Simulation summary

Q: What does DFT (r2SCAN) give for a carbon–nitrogen defect pair ($\mathrm{C_{O}}$–$\mathrm{N_{O}}$) in low quartz (silicon dioxide) (charge +1, C1 symmetry, local vibrational mode: the 2nd highest of 2, in a phonon gap) (remark: its lab check passed, but had no case like this; may lie within the host's longitudinal optical band)?
A: The harmonic ¹⁴N → ¹⁵N isotope shift for the defect N atom is -7.3 cm^-1 and the change in harmonic wavenumber when one silicon-28 atom 1.94 Å from the defect's carbon is replaced by silicon-30 is -1.5 cm^-1.

Task: estimate the r2SCAN+rVV10 result for Ba-doped polar orthorhombic HfO$_2$ (Pca2₁) with Ba on 6.25% of cation sites and charge-compensating vacancies on 3.12% of O sites ((001) film at +2% biaxial strain, one quasi-random Hf30Ba2O62 cell, single domain, axis 1 the long one and 3 along the polarization as counted from fluorite) (remark: not checked against measurements).
Answer: stiffness coefficient C11 232 GPa, stiffness coefficient C22 310 GPa, stiffness coefficient C33 319 GPa, stiffness coefficient C23 89 GPa, stiffness coefficient C13 61 GPa and stiffness coefficient C12 57 GPa

Q: What does G₀W₀@r2SCAN + r2SCAN relaxation energies give for a zinc atom occupying a carbon lattice site in 4H-silicon carbide (P6$_3$mc, no. 186) (on the 2b site with 4 Si neighbours at a mean 1.88 Å) (remark: a charge may not be stable; the host's gap may be too narrow; not converged with the cell's size; not checked against measurements)?
A: The (-/2-) double acceptor level above the valence band is 2.95 eV.

Q: What does HSE06 on r2SCAN+rVV10 geometries give for a rutile TiO$_2$ supercell (8 formula units) containing 2 oxygen vacancies and 4 Al substituting for Ti (lowest arrangement found, stress-free) (remark: not checked against measurements; the rutile cell is probably only metastable)?
A: The energy relative to 0.5 rutile TiO2 + 0.25 corundum Al2O3 is 350.6 meV per formula unit.

Q: What does r2SCAN+rVV10 give for the reaction Mo(NtBu)2(NMe2)2 → Mo(NtBu)2(NMe2)* + NMe2* (Mo(NtBu)2(NMe2)2 = bis(tert-butylimido)bis(dimethylamido)molybdenum) at a full inhibitor layer of trimethoxy(propyl)silane (bound by Si(nPr)(OMe)3 → SiC5H13O2* + CH2O* + ½ H2; 2.0 per nm²), less one molecule per cell, on clean W(110) (1.48 nm² cell) (remark: an unconfirmed saddle; the reference layer relaxed to a lower form)?
A: The reacting Mo-N distance at the transition state is 2.47 Å, the reacting Mo-W distance at the transition state is 3.03 Å and the reacting N-W distance at the transition state is 2.25 Å.

Q: What does HISS give for interstitial H in amorphous InGaZnO4 of low density (5.53 g/cm³) (168-atom sample no. 8, Fermi level at the conduction band minimum, against ½H2) (remark: a learned potential made the glass; the activation energy is too high, to judge by measurements)?
A: The sum of the lowest formation energy and the long-range migration barrier, charge +1 is 0.94 eV.

Task: estimate the LAK on r2SCAN geometries result for an O atom (bonded to 4 In; 3.23 Å from the defect) at an O vacancy holding one H (charge -1; as H on metal; the missing O was bonded to 3 In and 1 Ga; nearest metals Ga at 1.7 Å, In at 2.4 Å, In at 2.6 Å, In at 2.9 Å and In at 3.4 Å) in a-In–Ga–Zn–O with cation ratio In:Ga:Zn = 3:1:1 (remark: such values missed their lab check; a learned potential made the glass; it may ionize in a larger cell; metals trap two of the electrons, and in HSE06 such forms are almost never as stable as charge +1; includes a lasting rearrangement of the glass).
Answer: C_Q(¹⁷O) 2.05 MHz

Task: estimate the hybrid DFT (HSE06) result for Ge on Hf's site in HfZrO4 (P-1) (an ordered alloy, with the pure elements as reservoirs) (remark: a hybrid suits this metal reservoir poorly; not checked against measurements).
Answer: formation energy with the Fermi level at midgap 7.11 eV, q minimizing the formation energy E$_f$(q) at E$_F$ = E$_g$/2 above the VBM 0.00 e, defect formation energy at the valence band maximum (q = +2) 5.21 eV, defect formation energy at the valence band maximum (q = 0) 7.11 eV and defect formation energy at the valence band maximum (q = -2) 14.74 eV

Task: estimate the binary-encounter-Bethe (BEB) theory on Hartree-Fock orbitals with an ωB97M-V threshold result for gaseous ZrCpH2 (name: (cyclopentadienyl)dihydridozirconium) (remark: not checked against measurements; Hartree-Fock's electronic state may differ from DFT's).
Answer: total EI cross section (50 eV) 16.0 Å², total EI cross section (70 eV) 16.5 Å², total EI cross section (100 eV) 15.8 Å², total EI cross section (200 eV) 12.3 Å², total EI cross section (500 eV) 7.14 Å² and total EI cross section (1000 eV) 4.31 Å²

Q: What does HSE06 on r2SCAN geometries give for GaN (P63mc) at a doping level of 1.2×10²¹ cm⁻³ (2.78% substitution of Ga by Si) (periodic array of neutral dopants, at the undoped r2SCAN lattice, no spin-orbit coupling) (remark: not checked against measurements)?
A: The E$_F$ − E$_{CBM}$ of the pure host at equal electron concentration with a homogeneous compensating background charge is 1.370 eV.

Task: estimate the harmonic transition-state theory on RPBE//rev-vdW-DF2 result for CH$_3$OH(ads) → CH$_3$O(ads) + H(ads) on Si-terminated CoSi$_2$(111).
Answer: log10(k$_f$/s⁻¹) at 200 °C 9.7, log10(k$_f$/s⁻¹) at 300 °C 10.2, log10(k$_f$/s⁻¹) at 400 °C 10.6, log10 of the reverse reaction rate per site in s⁻¹ at unit coverages and 300 °C 4.2 and log10 of the reactive sticking probability at 300 °C -5.9

Task: estimate the rev-vdW-DF2 result for the elementary step CH$_3$O* → CH$_3$* + O* on Si-terminated MoSi$_2$(10$\bar{1}$1) (hexagonal phase).
Answer: C–O distance in the transition state, breaking bond 2.20 Å, magnitude of the TS imaginary frequency with the slab atoms held fixed 401 cm^-1, q$_{Bader}$(ads) at the TS -1.14 e and zero-point energy correction to the forward activation energy -0.13 eV